Calculated properties

r2SCAN meta-GGA run on Ge3N4 (space group #12) finished: heat of formation = 0.03 eV per atom [experiment: Ge3N4 (phase not stated): formation enthalpy -65.27 kJ/mol (298 K)]
r²SCAN+U run on NiFeF6 (space group P-1) finished: min(E_non-FM) − E_FM = -34 meV per magnetic atom